First-principles data

Task: estimate the HSE06 result for Sn$_2$RhRuBa$_2$ (#115).
Answer: calculated band-gap energy 0.00 eV

Task: estimate the r2SCAN+D3(BJ) result for Pd$_5$ScAs (#123).
Answer: ΔE$_f$ -0.76 eV/atom

Task: estimate the r2SCAN result for GaCuRhMg (#47).
Answer: ρ 7.779 g/cc, mean nearest-neighbour (NN) spacing 2.617 Å, a 3.213 Å, lattice parameter b 4.131 Å, c-axis length 4.189 Å and ⟨d⟩ from the Ga site to its 12 NNs 2.733 Å

Task: estimate the HISS result for MnSiO$_3$ (#148).
Answer: magnetization M 0.00 μ_B/atom

Q: What does r2SCAN give for Ru$_3$Nb$_2$La (#123)?
A: The a is 3.166 Å, the c-axis length is 10.77 Å, the ρ is 9.661 g/cc, the mean nearest-neighbour (NN) spacing is 2.737 Å and the mean separation ⟨d⟩ between lanthanum and its 14 closest neighbors is 3.298 Å.

Task: estimate the PBEsol result for Rb2PdF2Br2 (Pmm2) (on the lattice of Rb2PdF2Cl2).
Answer: calculated direct gap E$_g$,dir 1.243 eV

Task: estimate the r2SCAN result for In4SnSb (P4mm).
Answer: ΔE$_f$ 0.04 eV/atom

Q: What does SCAN give for NbWIr2 (Pmmm)?
A: The electronic density of states near the Fermi level (within about 0.2 eV) is 0.605 states/eV per atom and the mean carrier speed at the Fermi energy is 6.296 10⁵ m/s.

Q: What does r2SCAN+SOC give for Cr3Si-type PtTi$_3$ (pressurized to 1.5 GPa)?
A: The calculated band-gap energy is 0.00 eV.
Experimentally, PtTi3 (A15, Pm-3n) at ambient pressure has a band gap of 0 eV (a metal, no gap).

Task: estimate the PBEsol result for Ti2NbSi2 (P4/mbm) (+3% uniaxial strain along [110]) (remark: without LO-TO splitting).
Answer: top zone-centre optical mode 476 cm⁻¹

Task: estimate the HSE06 result for LiYTe2 (P3m1).
Answer: calculated direct gap E$_g$,dir 2.955 eV and harmonic mean of the directional hole effective masses 0.356 m_0

Q: What does HSE06 give for Bi2WO6 (Aea2) (at 4 GPa)?
A: The calculated band-gap energy is 2.98 eV.